First-principles data

* LiGaSn₂N₄ (I4̄2m): HSE06 calculated Eg^dir 1.93 eV, calculated density 5.88 g/cm³, ΔE vs. competing phases 99 meV atom⁻¹
* SnTe₂ (tin ditelluride) (P3̄m1): optB86b-vdW calculated density 6.65 g/cm³, ΔE vs. competing phases 67 meV atom⁻¹, density of states at the Fermi level 0.55 per eV per atom
* Sc2C (R-3m): r2SCAN calculated density 3.18 g/cm³, ΔE vs. competing phases -80 meV atom⁻¹, E_coh 5.80 eV atom⁻¹, density of states at the Fermi level 0.54 per eV per atom
* delafossite CuRhO₂, temperature: 300, mass of: O, mass: 48.0: Boltzmann equation in r²SCAN+U, with O's mass set to 48 average lattice thermal conductivity at 300 K (BTE, r2SCAN+U) with the atomic mass of one element changed 42.72 W/m·K, κL along the highest-κL direction with one element's mass modified (BTE, r²SCAN+U, 300 K) 44.12 W/m·K, lowest directional κL at 300 K (r2SCAN+U, phonon BTE, one element's mass altered) 39.91 W/m·K, max/min anisotropy of κ_lat at 300 K from the r2SCAN+U phonon BTE with mass substitution on one element 1.11, r2SCAN+U BTE mean phonon thermal conductivity κph at 300 K with no isotope disorder and the mass of one element substituted 43.28 W/m·K, mean relative phonon linewidth at 300 K (BTE, r2SCAN+U, one element's mass changed) 0.80 %
* TiW₃N₄ (Pm3̄m): r2SCAN spin polarization of the current (negative for minority spin) 0.00 %, minimum plasma energy ħω_p over all directions 8.39 eV, maximum directional plasma frequency ωp,max 8.39 eV, resistivity–MFP product 5.1 10⁻¹⁶ Ω m², ρλ figure of merit along the optimum axis 5.1 10⁻¹⁶ Ω m², resistivity–mean free path product along the least favorable axis 5.1 10⁻¹⁶ Ω m²
* BaPtP2O7 (Pnna): HSE06 calculated E_gap 4.3 eV
* Pm7Mn9O28 (Cm): r²SCAN+U (remark: 4f moments left out) largest local moment 3.28 μ_B, Js 0.64 T, energy by which FM order is favored over the best competing order 2 meV per magnetic atom
* CsRbHfWB₂O₉ (P2₁), compare: mixture: LDA calculated LDA band gap 4.16 eV
* BeAl2C2 (I-42d), carriers: electrons: a thermal average over PBEsol's bands (fitted to HSE06's) conduction-band conductivity mass m*σ based on HSE06 band energies 0.282 mₑ
* Ba2Sc2O4(CO3) (P-3m1): r2SCAN magnetic moment 0.0 μ_B/atom
* Hf₄InGaC₂(101̄4) slab (R3m): r2SCAN surface formation energy 1.7 J/m²
* Ni₂Al₂GeSi (Pnma), compare: mixture: PBEsol V_PBEsol 14.11 Å3/atom, E_f (PBEsol) -0.494 eV atom⁻¹